Calculated properties

Sc2Pd (Fd-3m)
functional: r²SCAN+SOC
E_form: -0.69 eV/atom

AgPt2Mn (P2/m, no. 10), copper substitutional on platinum (Cu(Pt)), 1 in 16
functional: hybrid DFT (HSE06)
D(E) averaged from about 0.4 eV below to about 0.4 eV above EF: 0.315 states/eV per atom
total spin moment ms of the cell: 0.000 μB
maximum spin magnetic moment on a single atom: 4.382 μB

RhCr (Cmmm, no. 65)
functional: DFT (r2SCAN)
D(E) averaged from about 0.2 eV below to about 0.2 eV above EF: 0.977 states/eV per atom
Fermi velocity averaged over the Fermi surface: 2.872 10⁵ m/s

Ge2ZrF8 (C2/m, no. 12), 2D slab, 1 layer
functional: r²SCAN+rVV10
E_form: -2.95 eV/atom

(110) Rh4TiZr3 surface (P4/mmm, no. 123), 8.8 Å film
functional: hybrid DFT (HSE06)
vacuum work function: 3.92 eV

IrRuZrSc (Imm2, no. 44)
functional: PBEsol+DMFT
largest lasting magnetic moment of any d shell in the paramagnetic regime: 0.059 μB
largest instantaneous d-electron local moment: 1.453 μB
quasiparticle mass enhancement: 1.067

MnFe2Ni3 (P4/mmm), (101) surface, 4.8 Å film
functional: hybrid DFT (HSE06)
magnetic moment per atom: 2.14 μ_B/atom

Ag2GeSiTe4 (Fmm2), Sn substituting for Si, 25% Sn
functional: DFT (PBEsol)
D(E) averaged from about 0.4 eV below to about 0.4 eV above EF: 0.281 states/eV per atom

InIrY2 (P4/mmm, no. 123), cadmium substitutional on indium (Cd(In)), 1 in 8
functional: DFT (r2SCAN)
D(E) averaged from about 0.4 eV below to about 0.4 eV above EF: 0.521 states/eV per atom

SnGe10Si (P3m1), neutral Sn vacancy, 48-atom cell, from the pure elements
functional: DFT (r2SCAN)
remark: doubtful
defect formation energy: 1.76 eV

Rh4NiSi2 (R-3m), (10-11) surface, 10.3 Å film
functional: DFT (r2SCAN)
remark: doubtful: the reference from which the result counts may be unsound
surface energy per unit area: 2.16 J/m^2

TaSi2 (P3212, no. 153), lithium substitutional on silicon (Li(Si)), 1 in 18
functional: DFT (r2SCAN)
ΔE_sub: 0.89 eV

NaCl-type YP, neutral native yttrium interstitial (Y(i)), 32-atom cell, Y-rich
functional: DFT (r2SCAN)
defect formation energy: 4.09 eV

Mn2K3O8 (R-3m, no. 166)
functional: BEEF-vdW
D(E) averaged from about 0.4 eV below to about 0.4 eV above EF: 0.452 states/eV per atom
spin polarization ratio near the Fermi energy: 65.78 %
maximum spin magnetic moment on a single atom: 0.413 μB

VFeSb (P63/mmc)
functional: BEEF-vdW
remark: doubtful
magnetic moment per atom: 0.27 μ_B/atom

Cu2NiSi (I-4m2, no. 119), neutral copper vacancy (V(Cu)) (site 2 of 2), 32-atom cell, from the pure elements
functional: PET-OMat-S (machine-learned potential)
defect formation energy: 0.56 eV